First-principles data

compound	symmetry	system	theory	remark	result
HfTiN	P3m1	-	hybrid DFT (HSE06)	-	electronic DOS in a window of about ±0.4 eV centered on the Fermi energy 0.559 states/eV per atom
Hf2Cr3Ir	P63/mmc, #194	-	TM	-	electronic DOS in a window of about ±0.4 eV centered on the Fermi energy 0.934 states/eV per atom
Ru2Al3	I4/mmm, #139	Co_Al center (next to 6 Al and 8 Ru), site fraction 1/15	hybrid DFT (HSE06)	-	electronic DOS in a window of about ±0.4 eV centered on the Fermi energy 0.215 states/eV per atom; spin polarization near E_F -1.93 %; net magnetic moment of the simulation cell (spin only) 2.256 Bohr magnetons; maximum local spin moment 2.407 Bohr magnetons
CaAg2	Imma, #74	V_Ag^× center, 24-atom host supercell	DFT (PBEsol)	-	electronic DOS in a window of about ±0.4 eV centered on the Fermi energy 0.428 states/eV per atom
BaHfAs2	R-3m, #166	V_As^× center, 28-atom host supercell	r²SCAN+SOC	-	electronic DOS in a window of about ±0.4 eV centered on the Fermi energy 0.325 states/eV per atom
CaPdNi2	R-3m	-	vdW-DF	-	electronic DOS in a window of about ±0.4 eV centered on the Fermi energy 0.958 states/eV per atom; spin polarization near E_F -30.78 %; maximum local spin moment 0.358 Bohr magnetons
Y2Ni4ZnGe3	C222, #21	Al_Ni center (site 2 of 3), site fraction 1/12	hybrid DFT (HSE06)	-	electronic DOS in a window of about ±0.4 eV centered on the Fermi energy 0.384 states/eV per atom
Cu2C3S3	P-1, #2	Ru_Cu center (site 2 of 3), Ru doping level: 12.5%	DFT (PBEsol)	-	electronic DOS in a window of about ±0.4 eV centered on the Fermi energy 0.304 states/eV per atom
Ti2NbAl9	C2/m, #12	Ga_Al center (site 2 of 5), site fraction 1/27	SCAN	-	electronic DOS in a window of about ±0.4 eV centered on the Fermi energy 0.340 states/eV per atom
W2MoVSe8	Pmm2	-	hybrid DFT (HSE06)	doubtful: a missing or small moment may come from starting with too little spin, or none	electronic DOS in a window of about ±0.4 eV centered on the Fermi energy 0.244 states/eV per atom
TiS	P63/mmc	C substituting for S, 1 in 18	r²SCAN+SOC	-	electronic DOS in a window of about ±0.4 eV centered on the Fermi energy 0.632 states/eV per atom
VPdNi4	F-43m	neutral N interstitial, 24-atom cell	DFT (PBEsol)	-	electronic DOS in a window of about ±0.4 eV centered on the Fermi energy 1.024 states/eV per atom
MoZn3	Pm-3m	neutral Mo-on-Zn antisite, 32-atom cell	r²SCAN+SOC	-	electronic DOS in a window of about ±0.4 eV centered on the Fermi energy 0.279 states/eV per atom
kagome metal potassium vanadium antimonide	-	-	r²SCAN+rVV10	-	electronic DOS in a window of about ±0.4 eV centered on the Fermi energy 0.568 states/eV per atom
Y3Sc2	R-3m	neutral Y vacancy (next to 3 Sc and 9 Y), 35-atom cell	HSEsol	-	electronic DOS in a window of about ±0.4 eV centered on the Fermi energy 1.335 states/eV per atom
Zr2Pt3Si4	Cmce, #64	-	DFT (r2SCAN)	-	electronic DOS in a window of about ±0.4 eV centered on the Fermi energy 0.322 states/eV per atom
In5Sn	R32, #155	V_In^× center (next to 10 In and 2 Sn), 24-atom host supercell	DFT (PBEsol)	doubtful	electronic DOS in a window of about ±0.4 eV centered on the Fermi energy 0.538 states/eV per atom
La3Co2Ge4	C2/m, #12	Bi_Ge center (3-fold site), site fraction 1/12	r²SCAN+SOC	-	electronic DOS in a window of about ±0.4 eV centered on the Fermi energy 0.650 states/eV per atom
Co3NiP4	Pm, #6	Au_Co center (site 1 of 3), site fraction 1/12	GAM	-	electronic DOS in a window of about ±0.4 eV centered on the Fermi energy 0.544 states/eV per atom
RuCu3Al6	P3m1, #156	-	SCAN	-	electronic DOS in a window of about ±0.4 eV centered on the Fermi energy 0.211 states/eV per atom
L12 CoPt3	-	Zn_Co center, site fraction 1/8	DFT (PBEsol)	-	electronic DOS in a window of about ±0.4 eV centered on the Fermi energy 1.250 states/eV per atom; spin polarization near E_F -41.26 %; maximum local spin moment 1.964 Bohr magnetons
ScFeSi	P4/nmm, #129	V_Sc^× center, 24-atom host supercell	DFT (PBEsol)	-	electronic DOS in a window of about ±0.4 eV centered on the Fermi energy 0.869 states/eV per atom
AuSnBi2	P4/nmm, #129	-	hybrid DFT (HSE06)	-	electronic DOS in a window of about ±0.4 eV centered on the Fermi energy 0.479 states/eV per atom
Nb3Se2	-	V_Nb^× center (10-fold site) in a sheet, 45-atom host supercell	DFT (PBEsol)	-	electronic DOS in a window of about ±0.4 eV centered on the Fermi energy 0.432 states/eV per atom
Ge3Sb2SeTe5	Cm, #8	Cu_i^× center, 33-atom host supercell	HSEsol	-	electronic DOS in a window of about ±0.4 eV centered on the Fermi energy 0.305 states/eV per atom
Ta2Fe7NiRh2	Pm	far pair	v2-sregTM	-	electronic DOS in a window of about ±0.4 eV centered on the Fermi energy 0.906 states/eV per atom; spin polarization near E_F -15.45 %; net magnetic moment of the simulation cell (spin only) 26.3 Bohr magnetons; maximum local spin moment 1.965 Bohr magnetons
Nb2Mo2S3Se5	P3m1, #156	Ta_Nb center (site 2 of 2), site fraction 1/6	rVV10	-	electronic DOS in a window of about ±0.4 eV centered on the Fermi energy 0.451 states/eV per atom
SnSi5C4Ge2	Pmm2, #25	N_C center (site 1 of 4), site fraction 1/16	r²SCAN+D3(BJ)-ATM	-	electronic DOS in a window of about ±0.4 eV centered on the Fermi energy 0.130 states/eV per atom
Pt4Ni	I4/m, #87	V_Ni^× center, 30-atom host supercell	DFT (r2SCAN)	-	electronic DOS in a window of about ±0.4 eV centered on the Fermi energy 1.126 states/eV per atom; spin polarization near E_F -22.95 %; net magnetic moment of the simulation cell (spin only) 12.59 Bohr magnetons; maximum local spin moment 1.083 Bohr magnetons
MgZr3C2	P63/mmc, #194	Ar_i^× center, 36-atom host supercell	hybrid DFT (HSE06)	-	electronic DOS in a window of about ±0.4 eV centered on the Fermi energy 0.382 states/eV per atom
La5CSe4	I4, #79	-	rev-vdW-DF2	-	electronic DOS in a window of about ±0.4 eV centered on the Fermi energy 0.433 states/eV per atom
Li2CuAs	P-3m1, #164	-	PBEsol+D3(BJ)	-	electronic DOS in a window of about ±0.4 eV centered on the Fermi energy 0.080 states/eV per atom